We ran ωB97M-V//r2SCAN+rVV10 on bis(ethylcyclopentadienyl)ruthenium adsorbed on a full inhibitor layer of (3-aminopropyl)triethoxysilane (bound by APTES + H* → SiC7H18NO2* + C2H6O; 1.4 per nm²) on amorphous SiO2 with 4.1 OH per nm² (1.45 nm² cell) (remark: not checked against measurements; one patch of a glass that a learned potential made; the slab has a lower form) and found that its molecular adsorption energy (negative if bound) is -0.99 eV. We ran rev-vdW-DF2//r2SCAN+rVV10 on SiH2I2 adsorbed on bare W(110) slab (1.13 nm² periodic slab model) (remark: this method missed its lab check on desorption; a lower, reacted state exists) and found that its molecular adsorption energy (negative if bound) is -3.33 eV. When PCl3 adsorbed on amorphous HfO₂ surface bearing 6.7 OH groups per nm² (1.19 nm² periodic slab model) is calculated with HSE06-D3(BJ)//r2SCAN+rVV10 (remark: not checked against measurements; one patch of a glass that a learned potential made), the molecular adsorption energy (negative if bound) is -0.97 eV. We ran r2SCAN+rVV10 on trimethylaluminium adsorbed on a full inhibitor layer of (dimethylamino)trimethylsilane (bound by SiMe3(NMe2) + H* → SiC3H9* + C2H7N; 2.7 per nm²) on amorphous Al₂O₃ surface bearing 7.2 OH groups per nm² (1.11 nm² periodic slab model) (remark: not checked against measurements; one patch of a glass that a learned potential made; the slab has a lower form) and found that its molecular adsorption energy (negative if bound) is -0.90 eV. We ran r2SCAN+rVV10 on dicarbonyl(cyclopentadienyl)cobalt adsorbed on bare Ru(0001) slab (1.01 nm² periodic slab model) and found that its molecular adsorption energy (negative if bound) is -3.85 eV. When MoO2Cl2 adsorbed on a full inhibitor layer of chlorotrimethylsilane (bound by SiMe3Cl → SiC3H9* + Cl*; 2.0 per nm²) on bare Mo(110) slab (1.54 nm² periodic slab model) is calculated with r2SCAN+rVV10 (remark: not checked against measurements; the inhibitors move aside, over an unknown barrier), the molecular adsorption energy (negative if bound) is -4.15 eV. We ran r2SCAN+rVV10 on tetraisopropoxohafnium adsorbed on a full inhibitor layer of butanethiol (bound by BuSH → C4H9S* + ½ H2; 6.1 per nm²), less one molecule per cell, on bare Cu(111) slab (1.48 nm² periodic slab model) (remark: not checked against measurements) and found that its molecular adsorption energy (negative if bound) is -0.91 eV. When RuO4 adsorbed on a full inhibitor layer of octylphosphonic acid (bound by OctPO3H2 + NH2* → PC8H18O3* + NH3; 4.3 per nm²) on amorphous Si3N4 with 4.3 NH2 and 4.3 NH per nm² (1.16 nm² cell) is calculated with rev-vdW-DF2//r2SCAN+rVV10 (remark: not checked against measurements; one patch of a glass that a learned potential made; the slab has a lower form), the molecular adsorption energy (negative if bound) is -0.28 eV. We ran r2SCAN+rVV10 on MoCl5 adsorbed on a full inhibitor layer of pyrrole (bound by pyrrole → C4H4N* + ½ H2; 3.9 per nm²) on clean (100) surface of TiN (1.78 nm² periodic slab model) (remark: not checked against measurements) and found that its molecular adsorption energy (negative if bound) is -2.27 eV.